We ran r2SCAN on a nitrogen interstitial neighboring boron at the gallium position in gallium nitride (charge +2, Cs symmetry, local vibrational mode: the 2nd highest of 11) and found that its fractional contribution of the defect's boron atom to the kinetic energy of the mode is 0.66, its squared amplitude of the normalised mass-weighted eigenvector on one N atom at a distance of 1.46 Å from the defect B is 0.18, its squared amplitude of the normalised mass-weighted eigenvector on one N atom at a distance of 1.47 Å from the defect B is 0.14 and its vibration angle of the defect's B atom with respect to the c-axis is 32 degrees. When strontium at the lanthanum position neighboring aluminum at the lanthanum position in hexagonal lanthanum oxide in P-3m1, trigonal (charge -1, C1 but nearly Cs symmetry, local vibrational mode: the highest of 4, mainly a stretch of O-Al) is calculated with r2SCAN, the squared amplitude of the normalised mass-weighted eigenvector on one O atom at a distance of 1.79 Å from the defect Al is 0.45, the fractional contribution of the defect's aluminum atom to the kinetic energy of the mode is 0.42, the KE(O)/KE(mode) for O at 1.80 Å from defect Al (higher ratio of 2 such atoms) is 0.04, the proportion of the vibrational mode's kinetic energy carried by an O neighbour 1.80 Å away from the Al of the defect (lesser share of 2 such neighbours) is 0.03 and the vibration angle of the defect's Al atom with respect to the c-axis is 82 degrees. When nitrogen at the oxygen position neighboring aluminum at the yttrium position in cubic yttrium oxide in Ia-3, cubic (charge +4, C1 symmetry, local vibrational mode: the 3rd highest of 6) is calculated with r2SCAN, the fractional contribution of the defect's aluminum atom to the kinetic energy of the mode is 0.43, the squared amplitude of the normalised mass-weighted eigenvector on one O atom at a distance of 1.73 Å from the defect Al is 0.40, the squared amplitude of the normalised mass-weighted eigenvector on one O atom at a distance of 1.75 Å from the defect Al is 0.14 and the angle of the mode eigenvector to a ⟨110⟩ axis at the defect's aluminum atom is 7 degrees.